First-principles data

According to PBEsol on HSE06 geometries, a vacancy of La in hexagonal La2O3 (space group P-3m1) (charge 0, spin 1/2, about C1 symmetry, nucleus: La with 8 O at 2.32 to 2.91 Å, 2.84 Å from the atom with the most spin) (remark: a lower, rearranged state exists; the state is in doubt; the isotropic part lacks core polarization) has an isotropic HFCC for lanthanum-139 of -11.2 MHz and an axial component T of the ¹³⁹La A-tensor (A∥ = a_iso + 2T) of -1.26 MHz.